Computed values

r2SCAN+rVV10 gives the reaction O-[C4H12NSi]* + Hf(OtBu)4 → O-Hf(OtBu)3* + [C4H12NSi]OtBu (Hf(OtBu)4 = tetrakis(tert-butoxo)hafnium) at a full inhibitor layer of bis(dimethylamino)dimethylsilane (bound by SiMe2(NMe2)2 + H* → SiC4H12N* + C2H7N; 2.1 per nm²), less one molecule per cell, on amorphous SiO2 with 4.1 OH per nm² (1.45 nm² cell) (remark: not checked against measurements; one patch of a glass that a learned potential made; the reference layer relaxed to a lower form; the slab has a lower form) an adsorbed-product state energy with respect to the isolated reactants of -0.17 eV and a net reaction energy with reactants and products at infinite separation of 0.24 eV. r2SCAN+rVV10//rev-vdW-DF2 predicts that the reaction Mo(CH3C(CH2)(CH3)N)((CH3)3CN)(N(CH3)2)2* → Mo((CH3)3CN)(N(CH3)2)2* + CH3C(CH2)(CH3)N* on Mo(110) (remark: this method puts whole depositions too far uphill) has a Δ$_{r}$E for separately adsorbed species of -1.62 eV. r2SCAN+rVV10//rev-vdW-DF2 predicts that the step in which adsorbed CH$_{2}$CHCCH$_{2}$ and adsorbed O react to give adsorbed CH$_{2}$CCHCH and adsorbed OH on Rh(111) (remark: not checked against measurements; the slab's lower magnetic state isn't used) has a Δ$_{r}$E for separately adsorbed species of 0.07 eV. r2SCAN+rVV10 predicts that the reaction Hf-O + H2O → Hf-OH + H-O of one molecule with one Hf-O bond in a-Hf$_{2}$Si$_{2}$O$_{5}$N$_{2}$ (for cleavage of one 2.21 Å bond selected for a low transition-state energy, where the attacked Hf has 6 O neighbors and the departing O has 3 Hf neighbors, with angles of 99° and 137° to the bond at that O) (remark: this method missed its lab check on reaction energies; a learned potential made the glass; other bonds change too; the search is unsure in glasses with a metal; the attacked bond doesn't fully break) has a reaction energy ΔE referenced to the isolated molecule and the bare glass, negative if favorable of -1.89 eV.